Computed values

crystal; space group; method; E_f [eV/atom]
NiVC; #63; r2SCAN; -0.01
Ga2Ag3P3; #6; r²SCAN+rVV10; -0.19